Calculated properties

HSE gives a neutral Ir vacancy (13-fold site) in TaIr3Al2 (space group P4/mmm) (24-atom cell) a density of states within about 0.4 eV of the Fermi energy of 0.264 states/eV per atom.